Simulation summary

compound; space group; case; functional; remark; effective formation energy at low temperature (stoichiometric crystal) [eV]
ZrSi2 (zirconium disilicide); Cmcm, no. 63; Zr_i defect; PBEsol + dilute-defect thermodynamics; "not checked against measurements; a host atom left its site as it relaxed"; 6.32
Al3Li; Pm-3m, no. 221; Va_Al defect; r2SCAN + dilute-defect thermodynamics; not checked against measurements; 0.88
ZrAl; Cmcm; Al on Zr's site; RPBE + dilute-defect thermodynamics; not checked against measurements; 1.18
Zr4Al3; P6/mmm, no. 191; Al_Zr defect, crystallographic position 2d, occupied by Zr in the ideal crystal; PBEsol + dilute-defect thermodynamics; not checked against measurements; 1.39
Al4Ca; I4/mmm, no. 139; Va_Al defect, crystallographic Al site with multiplicity 4 and Wyckoff letter e; RPBE + dilute-defect thermodynamics; not checked against measurements; 0.56
Al2Ca; Fd-3m, no. 227; Ca_i defect, forcing a single Al atom off its regular site; RPBE + dilute-defect thermodynamics; not checked against measurements; 3.98
Mo5Si3 (pentamolybdenum trisilicide); I4/mcm, no. 140; Va_Si defect, 4a sublattice of Si; r2SCAN + dilute-defect thermodynamics; not checked against measurements; 1.56
AuAl2 (purple plague); Fm-3m, no. 225; Al_i defect; PBEsol + dilute-defect thermodynamics; not checked against measurements; 1.28
Al8Mo3; C2/m, no. 12; Mo_Al defect, Al(4i), nearest neighbor Al at 2.68 Å, β = 101°; PBEsol + dilute-defect thermodynamics; not checked against measurements; 1.87
TaSi2 (tantalum disilicide); P6_222, no. 180; Si_i defect; r2SCAN + dilute-defect thermodynamics; not checked against measurements; 4.11
Ni2Al3; P-3m1; Ni on Al's site, the 2d Al site; RPBE + dilute-defect thermodynamics; not checked against measurements; 2.23
VSi2; P6222; Si on V's site; PBEsol + dilute-defect thermodynamics; not checked against measurements; 3.25
Al3Lu; Pm-3m, no. 221; Lu_Al defect; r2SCAN + dilute-defect thermodynamics; not checked against measurements; 2.30
Mo3Al; Pm-3n, no. 223; Al_i defect; PBEsol + dilute-defect thermodynamics; "not checked against measurements; a host atom left its site as it relaxed; may not be converged with the cell's size"; 7.25
Al6Re; Cmcm; Al vacancy, the 8f Al site; PBEsol + dilute-defect thermodynamics; not checked against measurements; 1.23
TiSi2 (titanium disilicide); Fddd, no. 70; Ti_i defect, a shortest, b intermediate, c longest; RPBE + dilute-defect thermodynamics; "not checked against measurements; a host atom left its site as it relaxed"; 3.78
Al3Zr (zirconium trialuminide); I4/mmm, no. 139; Va_Al defect, Wyckoff position 4e (Al), D0_23 phase; PBEsol + dilute-defect thermodynamics; not checked against measurements; 1.66
Pd2Al3; P-3m1; Pd on Al's site, the 1a Al site; PBEsol + dilute-defect thermodynamics; not checked against measurements; 2.86
Mo3Si (trimolybdenum silicide); Pm-3n, no. 223; Mo_i defect, forcing a single Si atom off its regular site; RPBE + dilute-defect thermodynamics; not checked against measurements; 7.28
Cu3Al; Pmmn; interstitial Al, with the a axis shorter than b; PBEsol + dilute-defect thermodynamics; "not checked against measurements; a host atom left its site as it relaxed; may not be converged with the cell's size; may depend on the cell's size"; 3.62
NiSi (nickel monosilicide); Pnma, no. 62; Si_i defect, forcing a single Ni atom off its regular site; PBEsol + dilute-defect thermodynamics; not checked against measurements; 3.03
TiSi; Pnma; Ti on Si's site; r2SCAN + dilute-defect thermodynamics; "not checked against measurements; it's magnetic in only some functionals"; 3.32
Pd2Si (palladium silicide); P-62m, no. 189; Va_Si defect, 1b sublattice of Si; r2SCAN + dilute-defect thermodynamics; "not checked against measurements; the crystal distorts easily, so it may depend on the cell"; 1.80
W5Si3 (pentatungsten trisilicide); I4/mcm, no. 140; W_i defect, forcing a single Si atom off its regular site; RPBE + dilute-defect thermodynamics; "not checked against measurements; may not be converged with the cell's size"; 5.09